First-principles data

1. CoFe₇ (#123): r²SCAN shortest Fe–Co distance 2.45 Å, distance between nearest iron atoms 2.45 Å
2. MgNiRuGe (F-43m): r²SCAN shortest Mg–Ni distance 2.57 Å, shortest Mg–Ru distance 2.57 Å, shortest Ni–Ge distance 2.57 Å